trigonal MgHfRh2Ga2 intermetallic [P-3m1, #164] by r²SCAN => quadrupole coupling size (Hf) 574 MHz, highest NQR line (Hf) 123 MHz, field gradient Vzz (Rh) 10.9 ×10²¹ V/m², field gradient's asymmetry (Rh) 0.00, field gradient Vzz (Ga) 12.6 ×10²¹ V/m², field gradient's asymmetry (Ga) 0.00
orthorhombic bismuth sesquioxide (Bi2O3) [Fdd2, #43] by r²SCAN => hole mass (along a) 0.66 m_e, hole mass (along b) 0.92 m_e, hole mass (along c) 3.9 m_e
triclinic C15H16BrNO5 [P-1, #2] by r2SCAN+rVV10 => quadrupole coupling size (Br) 539 MHz, highest NQR line (Br) 270 MHz
orthorhombic Sr5ZrTi4O15 (strontium zirconium titanium oxide) [Cmmm, #65] by r2SCAN shifted to the HSE06 gap => onset of direct absorption at 1 per μm 3.90 eV, computed onset above band gap 0.41 eV, onset of direct absorption at 10 per μm 4.20 eV, direct absorption at 589 nm 0.00 per μm, efficiency of an ideal solar cell 0.5 μm thick by direct absorption 0.1 %